Computed values

At the r2SCAN+rVV10 level, Cd3LaPSe3 [R3m] shows a ρ_calc of 5.52 g cm⁻³, a ΔE vs. competing phases of 28 meV per atom and an E_coh per atom of 3.50 eV per atom.

At the r2SCAN+rVV10 level, R-manganese(IV) oxide shows a ρ_calc of 4.94 g cm⁻³, a ΔE vs. competing phases of 20 meV per atom and an E_coh per atom of 5.11 eV per atom. Experiment gives MnO2 (Pnma) a density of 4.83 g/cm³ (ramsdellite, measured specific gravity). Experiment gives MnO2 (phase not stated) a cohesive energy of 4.5 eV per atom.

At the r²SCAN level, Ca7Ti8TcO24 [Pm] shows a ρ_calc of 4.26 g cm⁻³, a ΔE vs. competing phases of 61 meV per atom and an E_coh per atom of 6.43 eV per atom.

At the r2SCAN+rVV10 level, AuCsTe [R-3] shows a ρ_calc of 6.00 g cm⁻³, a ΔE vs. competing phases of 127 meV per atom and an E_coh per atom of 3.01 eV per atom.

According to r²SCAN, B3Ni4 [C2221] has a ρ_calc of 7.58 g cm⁻³, a ΔE vs. competing phases of -19 meV per atom, an E_coh per atom of 5.59 eV per atom and a N(EF) of 0.28 per eV per atom. Measurements on B3Ni4 (phase not stated) find a density of 7.56 g/cm³ (X-ray).

According to r2SCAN+rVV10, Mg10Sb2Te7 [C2] has a ρ_calc of 3.71 g cm⁻³, a ΔE vs. competing phases of 34 meV per atom and an E_coh per atom of 3.03 eV per atom.

According to r²SCAN, CsHfAsS [P21/m] has a ρ_calc of 6.38 g cm⁻³, a ΔE vs. competing phases of 72 meV per atom and an E_coh per atom of 4.52 eV per atom.

At the GGA-PBEsol level, Ta3Ir [Pm-3n] shows a ρ_calc of 18.25 g cm⁻³, a ΔE vs. competing phases of -116 meV per atom and a N(EF) of 0.38 per eV per atom.

At the r2SCAN+rVV10 level, As3In3MgTe [R3m] shows a ρ_calc of 5.10 g cm⁻³, a ΔE vs. competing phases of 64 meV per atom and an E_coh per atom of 3.14 eV per atom.

At the GGA-PBEsol level, BHf3In2Ti3 [P-62m] shows a ρ_calc of 9.35 g cm⁻³, a ΔE vs. competing phases of 86 meV per atom and a N(EF) of 0.92 per eV per atom.

According to r²SCAN, Pt3Au [P-3m1] has a ρ_calc of 20.52 g cm⁻³, a ΔE vs. competing phases of 31 meV per atom, an E_coh per atom of 5.06 eV per atom and a N(EF) of 1.21 per eV per atom.

At the r²SCAN level, Al35MnN35O [P3m1] shows a ρ_calc of 3.32 g cm⁻³, a ΔE vs. competing phases of 18 meV per atom and an E_coh per atom of 5.79 eV per atom.

At the r²SCAN level, C2Pb2Zr3 [P-3m1] shows a ρ_calc of 8.91 g cm⁻³, an E_coh per atom of 6.12 eV per atom and a N(EF) of 0.336 per eV per atom.

According to r²SCAN, MgO4Pr2 [I4/mmm] has a ρ_calc of 6.13 g cm⁻³.

At the r²SCAN level, NSnTh [P4/nmm] shows a ρ_calc of 8.69 g cm⁻³, a ΔE vs. competing phases of -98 meV per atom, an E_coh per atom of 6.03 eV per atom and a N(EF) of 0.24 per eV per atom.

At the r²SCAN level, Pr3Nd2Pt2Bi [Pna21] shows a ρ_calc of 9.19 g cm⁻³, a ΔE vs. competing phases of 68 meV per atom and a N(EF) of 0.80 per eV per atom.

According to r²SCAN, LaTiO2N [I212121] has a ρ_calc of 6.29 g cm⁻³, a ΔE vs. competing phases of -4 meV per atom and an E_coh per atom of 6.81 eV per atom.

According to r2SCAN+D4, 1T-VS2 [P-3m1] has a ρ_calc of 3.59 g cm⁻³, a ΔE vs. competing phases of 30 meV per atom and a N(EF) of 0.14 per eV per atom.

According to HSEsol, Ag7In24GeBAs16Se15 [Cm] has a ρ_calc of 5.71 g cm⁻³ and a ΔE vs. competing phases of 59 meV per atom.

According to r2SCAN+rVV10, La3AsTe3 [I4132] has a ρ_calc of 5.63 g cm⁻³, a ΔE vs. competing phases of 89 meV per atom and an E_coh per atom of 5.10 eV per atom.

At the r²SCAN level, SrCe2O4 [Pnma] shows a ρ_calc of 6.34 g cm⁻³, a ΔE vs. competing phases of 16 meV per atom and an E_coh per atom of 6.46 eV per atom.

According to r²SCAN, Sc4NiAu3Pb4 [P-43m] has a ρ_calc of 10.07 g cm⁻³, a ΔE vs. competing phases of -20 meV per atom, an E_coh per atom of 4.15 eV per atom and a N(EF) of 0.28 per eV per atom.

According to r²SCAN, Cu16O24Sr7Zn [P1] has a ρ_calc of 5.53 g cm⁻³, a ΔE vs. competing phases of 43 meV per atom and an E_coh per atom of 4.46 eV per atom.

According to r²SCAN, Mg6Rh5Au [Cmmm] has a ρ_calc of 7.88 g cm⁻³, a ΔE vs. competing phases of 0 meV per atom, an E_coh per atom of 3.93 eV per atom and a N(EF) of 0.40 per eV per atom.

According to r²SCAN, FNi2O11Re2RuW [Amm2] has a ρ_calc of 8.31 g cm⁻³, a ΔE vs. competing phases of 65 meV per atom, an E_coh per atom of 5.62 eV per atom and a N(EF) of 0.16 per eV per atom.

At the r2SCAN+rVV10 level, olivine-type Ca2S4Sn shows a ρ_calc of 2.94 g cm⁻³, a ΔE vs. competing phases of 22 meV per atom and an E_coh per atom of 4.51 eV per atom. In the lab, Ca2S4Sn (Pnma) shows a density of 2.9256 g/cm³ (orthorhombic, calculated from X-ray cell).

According to revTPSS, ThSi (thorium monosilicide) [I41/amd] has a ρ_calc of 9.06 g cm⁻³ and a N(EF) of 0.64 per eV per atom. In experiments on ThSi (B27, Pnma), the density is 9.03 g/cm³ (calculated from lattice constants, X-ray).

According to r²SCAN, GeRhZr [Pnma] has a ρ_calc of 8.84 g cm⁻³, a ΔE vs. competing phases of -91 meV per atom, an E_coh per atom of 6.01 eV per atom and a N(EF) of 0.62 per eV per atom.

According to r2SCAN+rVV10, Pt3Rh6Se16 [P3m1] has a ρ_calc of 8.47 g cm⁻³, a ΔE vs. competing phases of 52 meV per atom, an E_coh per atom of 4.30 eV per atom and a N(EF) of 0.34 per eV per atom.

According to r2SCAN+rVV10, Na3HI2 [Pnma] has a ρ_calc of 3.35 g cm⁻³, a ΔE vs. competing phases of 40 meV per atom and an E_coh per atom of 2.48 eV per atom.

According to r²SCAN, Sc2Hf3P6 [C2/m] has a ρ_calc of 6.18 g cm⁻³, a ΔE vs. competing phases of 83 meV per atom, an E_coh per atom of 5.69 eV per atom and a N(EF) of 0.15 per eV per atom.

According to r2SCAN+rVV10, AsIn2KSe2 [R3m] has a ρ_calc of 4.49 g cm⁻³, a ΔE vs. competing phases of 220 meV per atom, an E_coh per atom of 3.09 eV per atom and a N(EF) of 0.35 per eV per atom.